Within vdW-DF3-opt2, La2BiBr2 (R-3m) is found to have an atomic volume of 35 Å³ per atom.